Calculated properties

HgSeTeZn [Cc] by Stillinger-Weber (force field) => bulk modulus 56 GPa
KLiCd3O4 [Cm] by MACE-MPA-0+D3(BJ) (machine-learned potential) => bulk modulus 66 GPa
Mg2SSe2TeZn2 [Amm2] by MACE-MPA-0 (machine-learned potential) => bulk modulus 46 GPa
BaCl4Sn [P4/mmm] by r²SCAN => bulk modulus 37 GPa